formula	space group	theory	photon energy at which the absorption coefficient reaches 10 μm⁻¹ [eV]	n(193 nm)	extinction coefficient at 193 nm
monoclinic SnSrBa<sub>3</sub>S<sub>5</sub>	Cm, #8	HSE06	2.223	2.075	1.184